SrMgAg$_{2}$Al$_{2}$ (space group C2/m) / r²SCAN / cell volume per atom 22.5 Å^3/atom